Calculated properties

DFT-r2SCAN predicts that the recoil ejection of HfF from the surface of amorphous HfO2 bearing F, in a rearranged configuration (collective outward-normal kick to HfF, 2 Hf-O and 3 Hf-F surface bonds, Hf 1.90 Å below the highest atom, 1.19 nm² cell, 0 K) (remark: not checked against measurements; a learned potential made the glass) has an unrelaxed removal energy of neutral HfF (all atoms fixed) of 20.04 eV.
harmonic transition-state theory on optB88-vdW//rev-vdW-DF2 gives cleavage of SiH3N(CH3)2* into SiH2N(CH3)2* and H* on CoSi(100) with Co/Si termination and 1.9 preadsorbed Cp per nm² (slab cell with a surface area of 1.56 nm²) (remark: the same calculation in rev-vdW-DF2 missed its lab check on clean surfaces' barriers; it may split as it lands; may be too fast, as any rise to the separated fragments isn't counted) a log10 of the forward rate constant in s⁻¹ at 200 °C of 12.9, a log10 of the forward rate constant in s⁻¹ at 300 °C of 12.9 and a log10 of the forward rate constant in s⁻¹ at 400 °C of 13.0.
PW6B95-D3(BJ)//ωB97X-D3(BJ) gives the vapor-phase conversion of IrCl3 to Ir(N(CH3)2)Cl2 by protonolysis with HN(CH3)2 (byproduct HCl) (remark: the same calculation in ωB97M-V missed its lab check on activation energies; strong spin-orbit coupling is left out) an activation enthalpy at 298 K relative to the separated reactants on the singlet surface of -0.9 kJ mol⁻¹.
DFT-HSE06 gives the tungsten-carbon pair (W_Hf–C_O) in HfZrO4 in Pc (polar orthorhombic phase, Hf and Zr in alternate (001) planes, charge -1, spin 1/2, on the O site with 1 Hf and 2 Zr at a mean 2.11 Å, about C1 symmetry, nucleus: Zr with 6 O at 2.10 to 2.28 Å and 1 C at 2.15 Å, 3.53 Å from the atom with the most spin) (remark: hardly checked against measurements for such a metal; the isotropic part is numerically unsure by about 3 MHz; the isotropic part lacks core polarization) a ⁹¹Zr hyperfine interaction tensor eigenvalue closest to zero of 6.86 MHz, a zirconium-91 principal hyperfine coupling (intermediate in magnitude) of 7.47 MHz and a largest-magnitude principal value of the ⁹¹Zr hyperfine tensor of 10.1 MHz.
ωB97X-D3(BJ) predicts that ligand exchange between MoF5 and SiH3N(CH3)2 to give Mo(N(CH3)2)F4 and SiH3F in the gas phase has a reacting Mo-F bond length in reactant 1 of 1.81 angstrom, a MBO(Mo–F) for the reacting bond in the first reactant of 0.96, an atomic charge of Mo in the first reactant from Hirshfeld population analysis of 1.08 e, a R_Si–N (reacting bond in reactant 2) of 1.72 angstrom, a Mayer bond order in reactant 2 of the Si–N bond involved in the reaction of 1.11 and a Hirshfeld charge of the silicon atom in the second reactant of 0.34 e.
collision-limit rate theory on ωB97M-V//ωB97X-D3(BJ) predicts that ScCl2I + HI → ScClI2 + HCl (gas-phase protonolysis) (remark: this method missed its lab check on rates; no saddle was found, and the real rate may be far lower) has a common logarithm of an upper bound on the high-pressure-limit reaction probability per collision at 100 °C of -2.0, a common logarithm of an upper bound on the high-pressure-limit reaction probability per collision at 200 °C of -1.6, a common logarithm of an upper bound on the high-pressure-limit reaction probability per collision at 300 °C of -1.3 and a common logarithm of an upper bound on the high-pressure-limit reaction probability per collision at 400 °C of -1.2.
PBE0-D3(BJ) on r2SCAN+rVV10 geometries predicts that the reaction Ga-O + HBr → Ga-Br + H-O of one molecule with one Ga-O bond in amorphous-phase InGaZnO4 (one site chosen for a low-lying TS, bond length 1.87 Å, attacked Ga neighbors: 5 O, leaving O neighbors: 2 Ga + 1 Zn, angles to the bond: 115°, 123°) (remark: a learned potential made the glass; the molecule falls apart with no barrier; the attacked bond doesn't fully break) has a theoretical cell bandgap at the Γ point after the reaction of 3.25 eV.
r2SCAN on HSE06 geometries gives the sulfur-nitrogen pair (S_O–N_O) in ZnO (charge +2, spin 1/2, about C1 symmetry, nucleus: O with 4 Zn at 1.96 to 1.99 Å, 3.05 Å from the atom with the most spin) an eQV_zz/h at the ¹⁷O nucleus of -0.49 MHz and a site spin magnetisation (Voronoi-cell integration) of 0.031 electrons.
HSE06 on r2SCAN geometries predicts that a Zn atom (bonded to 4 O; to 5 O without the defect; 2.31 Å from the defect) at an O vacancy (charge 0; the missing O was bonded to 2 Ga and 2 Zn; nearest metals Ga at 1.5 Å, Zn at 1.6 Å, Zn at 2.3 Å, Ga at 2.7 Å and Ga at 3.5 Å) in amorphous indium gallium zinc oxide with an atomic ratio of In:Ga:Zn = 1:3:6 (remark: such values missed their lab check; a learned potential made the glass) has a ⁶⁷Zn NQCC (C_Q) of -21.3 MHz.
TASK predicts that Cu on Si's site near the interface of pseudomorphic Si0.75Ge0.25 on Si(001) (2.0 Å into the Si from interface 1, at a site bonded to 4 Si) (remark: one site in one model) has a thermodynamic charge transition level ε(0/-1) referenced to the Si0.75Ge0.25 valence band maximum of 0.07 eV and a thermodynamic charge transition level ε(-1/-2) referenced to the Si0.75Ge0.25 valence band maximum of 0.60 eV.
r2SCAN with half a core hole gives a hydroxyl's O at interstitial H (charge +1) in amorphous ternary oxide containing gallium and zinc in a mole ratio of 5 to 1 (remark: such values missed their lab check; a learned potential made the glass; some sites include a lasting rearrangement of the glass) an O K-edge XANES onset at 0.25 Mb (mean of the 4 sites with 1 Ga and 1 Zn nearest neighbours, broadened by 1 eV, energy scale aligned to the measured ZnO peak) of 533.98 eV, a site-averaged O K-edge XANES centroid (33 sites, range 528–548 eV, broadening 1 eV, aligned to the experimental ZnO peak) of 540.52 eV, an O K-edge absorption centroid (528–548 eV, 1 eV broadening, calibrated to the measured ZnO peak, minimum over 33 sites) of 539.92 eV, an O K-edge absorption centroid (528–548 eV, 1 eV broadening, calibrated to the measured ZnO peak, maximum over 33 sites) of 540.96 eV, a site-to-site scatter of the normalized first moment of the O K-edge absorption spectrum (1σ, 33 sites) of 0.28 eV and an O K-edge NEXAFS centroid position (528 to 548 eV, broadened by 1 eV, energy axis calibrated on the experimental ZnO peak, mean of the 24 absorbing sites with a first coordination shell of 2 Ga) of 540.60 eV.
r2SCAN on HSE06 geometries gives a carbon-on-oxygen substitution (C_O) in bixbyite In2O3 in Ia-3 (charge +3, spin 1/2, about C1 symmetry, nucleus: C with 2 O at 1.28 Å and 1 In at 2.12 Å, part of the defect, 2.12 Å from the atom with the most spin) (remark: this charge is never the stable one; in a test radical the isotropic part was over 25% off the all-electron value) an isotropic HFCC for ¹³C of 112 MHz and a dipolar ¹³C hyperfine coupling constant T (A∥ = a_iso + 2T) of 8.01 MHz.